[rev-vdW-DF2] α-cristobalite SiO2(101) with a single-silanol density of 4.9 nm⁻², band of the O-H stretch of weakly hydrogen-bonded OH bonded to Si (3 modes per cell) at the reacting site before the step Mg-O-H* + HfCl4 → Mg-O-HfCl3* + HCl (earlier: MgCp2 binds at O-H and loses Cp as CpH, then H2O replaces the grafted group's Cp with OH, releasing CpH), 1.6 nm² surface cell (remark: other bonds also changed, which the equation doesn't show): mean length of the stretching bonds = 0.982 Å